Computed values

Task: estimate the r2SCAN result for WO3 [P-3m1].
Answer: average surface energy of the equilibrium crystal shape 0.50 J/m2, relative area of the most exposed facet family in the Wulff construction 58 %, flatness of the equilibrium crystal habit 1.34, elongation of the Wulff shape 1, particle sphericity from the Wulff construction 0.83 and 5 nm particle formation energy -2.243 eV per atom

Task: estimate the r²SCAN+rVV10 result for KTiW6Si14N28 [P-6].
Answer: average surface energy of the equilibrium crystal shape 0.54 J/m2, relative area of the most exposed facet family in the Wulff construction 88 %, flatness of the equilibrium crystal habit 12.60, elongation of the Wulff shape 1 and particle sphericity from the Wulff construction 0.39

Task: estimate the r2SCAN result for Y3O [P6322] (remark: with most of the surface rearranged).
Answer: average surface energy of the equilibrium crystal shape 0.96 J/m2, flatness of the equilibrium crystal habit 1, elongation of the Wulff shape 1.11, particle sphericity from the Wulff construction 0.95 and 5 nm particle formation energy -1.341 eV per atom

Q: What does r²SCAN+rVV10 give for Cs2Ni9In7Sb4 [R-3m]?
A: The average surface energy of the equilibrium crystal shape is 0.28 J/m2, the relative area of the most exposed facet family in the Wulff construction is 79 %, the flatness of the equilibrium crystal habit is 7.21, the elongation of the Wulff shape is 1, the particle sphericity from the Wulff construction is 0.52 and the 5 nm particle formation energy is -0.186 eV per atom.

Q: What does r²SCAN+rVV10 give for Bi3Ga5O12 [Ia-3d] (remark: with most of the surface rearranged)?
A: The average surface energy of the equilibrium crystal shape is 1.26 J/m2, the flatness of the equilibrium crystal habit is 1, the elongation of the Wulff shape is 1, the particle sphericity from the Wulff construction is 0.97 and the 5 nm particle formation energy is -1.727 eV per atom.

Task: estimate the r2SCAN result for Zr9Be8PbSi8Bi [P3m1].
Answer: average surface energy of the equilibrium crystal shape 0.77 J/m2, relative area of the most exposed facet family in the Wulff construction 75 %, flatness of the equilibrium crystal habit 6.04 and elongation of the Wulff shape 1

Task: estimate the r²SCAN+rVV10 result for Rb3Rh9In3Sn8 [P-6m2].
Answer: average surface energy of the equilibrium crystal shape 0.27 J/m2, relative area of the most exposed facet family in the Wulff construction 81 % and elongation of the Wulff shape 1

Q: What does r2SCAN give for Ti8CdB14Sb [P3m1]?
A: The average surface energy of the equilibrium crystal shape is 0.75 J/m2, the relative area of the most exposed facet family in the Wulff construction is 83 %, the flatness of the equilibrium crystal habit is 10.26, the elongation of the Wulff shape is 1 and the particle sphericity from the Wulff construction is 0.44.

Task: estimate the r²SCAN+rVV10 result for KNiGe [P4/nmm].
Answer: average surface energy of the equilibrium crystal shape 0.32 J/m2, relative area of the most exposed facet family in the Wulff construction 68 %, flatness of the equilibrium crystal habit 4.43, elongation of the Wulff shape 1, particle sphericity from the Wulff construction 0.66 and 5 nm particle formation energy -0.082 eV per atom

Task: estimate the r²SCAN+rVV10 result for Cs2Hf9N12 [P21/c].
Answer: average surface energy of the equilibrium crystal shape 0.89 J/m2, relative area of the most exposed facet family in the Wulff construction 65 %, flatness of the equilibrium crystal habit 3.91, elongation of the Wulff shape 1.08, particle sphericity from the Wulff construction 0.66 and 5 nm particle formation energy -1.619 eV per atom

Q: What does r²SCAN+rVV10 give for Ta7Se4S9 [R3] (remark: with most of the surface rearranged)?
A: The average surface energy of the equilibrium crystal shape is 0.75 J/m2, the relative area of the most exposed facet family in the Wulff construction is 38 %, the flatness of the equilibrium crystal habit is 2.53, the elongation of the Wulff shape is 1 and the 5 nm particle formation energy is -1.021 eV per atom.

Task: estimate the r2SCAN result for DySbTe [P4/nmm] (face: (0 0 1)).
Answer: average surface energy of the equilibrium crystal shape 0.48 J/m2, relative area of the most exposed facet family in the Wulff construction 51 %, flatness of the equilibrium crystal habit 1.51, elongation of the Wulff shape 1, particle sphericity from the Wulff construction 0.88 and 5 nm particle formation energy -1.174 eV per atom

Task: estimate the r2SCAN result for Co12Ni9Te4 [P4mm].
Answer: average surface energy of the equilibrium crystal shape 0.40 J/m2, relative area of the most exposed facet family in the Wulff construction 82 %, flatness of the equilibrium crystal habit 8.18, elongation of the Wulff shape 1 and particle sphericity from the Wulff construction 0.49

Task: estimate the r²SCAN+rVV10 result for BaAgC4 [P6/mmm].
Answer: average surface energy of the equilibrium crystal shape 0.94 J/m2, relative area of the most exposed facet family in the Wulff construction 43 %, flatness of the equilibrium crystal habit 3.26, elongation of the Wulff shape 1, particle sphericity from the Wulff construction 0.76 and 5 nm particle formation energy -0.004 eV per atom

Q: What does r²SCAN+rVV10 give for Rb2SiTe3 [C2/m]?
A: The average surface energy of the equilibrium crystal shape is 0.20 J/m2, the relative area of the most exposed facet family in the Wulff construction is 43 %, the flatness of the equilibrium crystal habit is 1.26, the elongation of the Wulff shape is 1.17, the particle sphericity from the Wulff construction is 0.90 and the 5 nm particle formation energy is -0.722 eV per atom.

Q: What does r²SCAN+rVV10 give for Rb4Sn2Te7 [C2/c]?
A: The average surface energy of the equilibrium crystal shape is 0.19 J/m2, the relative area of the most exposed facet family in the Wulff construction is 32 %, the flatness of the equilibrium crystal habit is 1.39, the elongation of the Wulff shape is 1.3, the particle sphericity from the Wulff construction is 0.87 and the 5 nm particle formation energy is -0.695 eV per atom.

Task: estimate the r2SCAN result for BaCa2Ru4Si4 [I4mm].
Answer: average surface energy of the equilibrium crystal shape 0.57 J/m2, relative area of the most exposed facet family in the Wulff construction 76 %, flatness of the equilibrium crystal habit 6.09, elongation of the Wulff shape 1, particle sphericity from the Wulff construction 0.57 and 5 nm particle formation energy -0.554 eV per atom

Q: What does r2SCAN give for Zr12Co4As13 [P-3m1]?
A: The average surface energy of the equilibrium crystal shape is 0.55 J/m2, the relative area of the most exposed facet family in the Wulff construction is 73 %, the flatness of the equilibrium crystal habit is 4.83, the elongation of the Wulff shape is 1, the particle sphericity from the Wulff construction is 0.61 and the 5 nm particle formation energy is -0.929 eV per atom.

Q: What does r2SCAN give for Na6O(SeO4)2 [Fm-3m]?
A: The average surface energy of the equilibrium crystal shape is 0.27 J/m2, the relative area of the most exposed facet family in the Wulff construction is 100 %, the flatness of the equilibrium crystal habit is 1, the elongation of the Wulff shape is 1, the particle sphericity from the Wulff construction is 0.85 and the 5 nm particle formation energy is -1.449 eV per atom.

Task: estimate the r2SCAN result for YTh5 [P-3m1].
Answer: average surface energy of the equilibrium crystal shape 1.06 J/m2, flatness of the equilibrium crystal habit 1.15, elongation of the Wulff shape 1, particle sphericity from the Wulff construction 0.92 and 5 nm particle formation energy 0.288 eV per atom

Task: estimate the r2SCAN result for YPd5Al2 [I4/mmm] (face: (0 0 1)).
Answer: average surface energy of the equilibrium crystal shape 1.63 J/m2, relative area of the most exposed facet family in the Wulff construction 41 %, flatness of the equilibrium crystal habit 1.04, elongation of the Wulff shape 1, particle sphericity from the Wulff construction 0.95 and 5 nm particle formation energy -0.755 eV per atom

Q: What does r2SCAN give for V5S9 [C2]?
A: The average surface energy of the equilibrium crystal shape is 0.25 J/m2, the relative area of the most exposed facet family in the Wulff construction is 64 %, the flatness of the equilibrium crystal habit is 1.5, the elongation of the Wulff shape is 1, the particle sphericity from the Wulff construction is 0.79 and the 5 nm particle formation energy is -1.048 eV per atom.

Q: What does r²SCAN+rVV10 give for Ca3La2Cu6 [R-3m]?
A: The average surface energy of the equilibrium crystal shape is 0.77 J/m2, the relative area of the most exposed facet family in the Wulff construction is 44 %, the flatness of the equilibrium crystal habit is 2.12, the elongation of the Wulff shape is 1, the particle sphericity from the Wulff construction is 0.86 and the 5 nm particle formation energy is 0.063 eV per atom.

Q: What does r²SCAN+rVV10 give for Cs2AuIn6 [I4/mmm]?
A: The average surface energy of the equilibrium crystal shape is 0.27 J/m2, the relative area of the most exposed facet family in the Wulff construction is 56 %, the flatness of the equilibrium crystal habit is 2.59, the elongation of the Wulff shape is 1, the particle sphericity from the Wulff construction is 0.79 and the 5 nm particle formation energy is -0.159 eV per atom.